Calculated properties

* Si-Si bond-breaking attack of HF2⁻(aq) on the Si(OH)3-SiH3 cluster model of silicon, 2 added explicit waters, c(etchant) = 1 mol/L, along the associative path: r2SCAN-D4/SMD//B3LYP-D4 (remark: this method missed its lab check; the change with temperature is unreliable) log10 of the pseudo-first-order Eyring rate constant per bond in s⁻¹ at 80 °C and 1 mol/L etchant 3.8
* the aqueous cleavage of the Ge-N bond of Ge(OH)3-NH2 (a cluster model of the oxidised surface of a nitride of Ge) by HCl, 3 further explicit waters, etchant at 1 mol/L, its parts already together, associative path: LC-ωPBE-D3(BJ)/SMD//B3LYP-D4 (remark: this method missed its lab check; the change with temperature is unreliable) log10 of the reaction rate per bond in 1/s from the Eyring equation at 80 °C with the preassociated etchant complex at 1 M 7.4
* aqueous cleavage of the Si-O bond of Si(OH)3-OH by two HF, 3 additional explicit water molecules, 1 M preassociated etchant, associative pathway: ωB97M-V/C-PCM//B3LYP-D4 (remark: this method missed its lab check; the change with temperature is unreliable) log10 of the reaction rate per bond in 1/s from the Eyring equation at 80 °C with the preassociated etchant complex at 1 M 2.0
* aqueous cleavage of the Si-N bond of Si(OH)2-NH in the ring Si(OH)2NH(SiH2NH)3 (a cluster model of silicon nitride) by F⁻, 3 added explicit waters, c(etchant) = 1 mol/L, along the associative path: LC-ωPBE-D3(BJ)/SMD//B3LYP-D4 (remark: this method missed its lab check; the change with temperature is unreliable; ωB97M-V's Si-N barriers are far below those from measured etch rates) log10 of the pseudo-first-order Eyring rate constant per bond in s⁻¹ at 80 °C and 1 mol/L etchant -1.3
* aqueous-phase HF attack cleaving the Si–O linkage of a SiF3-OB(OH)2 cluster representing borosilicate glass, 3 added explicit waters, c(etchant) = 1 mol/L, along the associative path: ωB97M-V/C-PCM//B3LYP-D4 (remark: this method missed its lab check; the change with temperature is unreliable) log10 of the pseudo-first-order Eyring rate constant per bond in s⁻¹ at 80 °C and 1 mol/L etchant 5.9
* aqueous-phase scission of the silicon–oxygen bond in Si(OH)2F-OSi(OH)3 (a molecular model for SiO2) by the H2PO4⁻ ion, 3 added explicit waters, c(etchant) = 1 mol/L, along the associative path: r2SCAN-D4/SMD//B3LYP-D4 (remark: this method missed its lab check; the change with temperature is unreliable) log10 of the pseudo-first-order Eyring rate constant per bond in s⁻¹ at 80 °C and 1 mol/L etchant 4.8, log10 of the pseudo-first-order Eyring rate constant per bond in s⁻¹ at 160 °C and 1 mol/L etchant 6.3
* aqueous-phase scission of the tantalum–oxygen bond in TaO(OH)2-OTaO(OH)2 (a molecular model for Ta2O5) by the HF2⁻ ion, plus 3 explicit H2O, etchant conc. 1 M, route beginning with attachment of the incoming group to the metal: r2SCAN-D4/SMD//B3LYP-D4 (remark: this method missed its lab check; the change with temperature is unreliable; rough, as its top isn't a saddle; the metal has fewer neighbors than in many solids, so may react far more easily than its film; the metal may hold too few waters; ωB97M-V's barriers on metals are below measured ones; forms with a further bridge, which can be much lower, were left out) log10 of the pseudo-first-order Eyring rate constant per bond in s⁻¹ at 80 °C and 1 mol/L etchant 1.2
* aqueous cleavage of the Si-O bond of Si(CH3)3-OSi(OH)3 (a cluster model of a silylated oxide or low-k film) by water (helped by H3PO4), microsolvated by 3 additional H2O, c(etchant) = 1 mol/L, direct path without an adduct: r2SCAN-D4/SMD//B3LYP-D4 (remark: this method missed its lab check; the change with temperature is unreliable) log10 of the pseudo-first-order Eyring rate constant per bond in s⁻¹ at 80 °C and 1 mol/L etchant -3.1, log10 of the pseudo-first-order Eyring rate constant per bond in s⁻¹ at 160 °C and 1 mol/L etchant -2.1
* acidic Ga–P hydrolysis (cluster: Ga(OH)2(H2O)-PH2, model for: GaP, etchant: aq. H3O⁺), 3 more waters included explicitly, 1 mol dm⁻³ etchant, proceeds by hydrolysis: r2SCAN-D4/SMD//B3LYP-D4 (remark: this method missed its lab check; the change with temperature is unreliable; the metal has fewer neighbors than in many solids, so may react far more easily than its film; the metal may hold too few waters; ωB97M-V's barriers on metals are below measured ones) log10 of the pseudo-first-order Eyring rate constant per bond in s⁻¹ at 80 °C and 1 mol/L etchant 5.2, log10 of the pseudo-first-order Eyring rate constant per bond in s⁻¹ at 160 °C and 1 mol/L etchant 5.6
* the aqueous oxidation of the Ge-Si bond of GeH(OH)2-SiH3 (a cluster model of SiGe) by H2O2, 3 further explicit waters, etchant at 1 mol/L, multistep oxidation: r2SCAN-D4/SMD//B3LYP-D4 (remark: this method missed its lab check; the change with temperature is unreliable; ωB97M-V's barriers for Ge and SiGe are far above those from measured etch rates) log10 of the pseudo-first-order Eyring rate constant per bond in s⁻¹ at 80 °C and 1 mol/L etchant 0.7
* aqueous cleavage of the Si-F bond of Si(OSiH3)3-F (a cluster model of fluorinated SiO2) by OH⁻, 3 added explicit waters, c(etchant) = 1 mol/L, along the associative path: r2SCAN-D4/SMD//B3LYP-D4 (remark: this method missed its lab check; the change with temperature is unreliable; rough, as its top isn't a saddle) log10 of the pseudo-first-order Eyring rate constant per bond in s⁻¹ at 80 °C and 1 mol/L etchant 5.2
* aqueous-phase scission of the silicon–oxygen bond in Si(OSiH3)2F-OSiH3 (a molecular model for SiO2) by the H2PO4⁻ ion, 3 added explicit waters, c(etchant) = 1 mol/L, along the associative path: ωB97M-V/C-PCM//B3LYP-D4 (remark: this method missed its lab check; the change with temperature is unreliable) log10 of the pseudo-first-order Eyring rate constant per bond in s⁻¹ at 80 °C and 1 mol/L etchant 4.9, log10 of the pseudo-first-order Eyring rate constant per bond in s⁻¹ at 160 °C and 1 mol/L etchant 4.4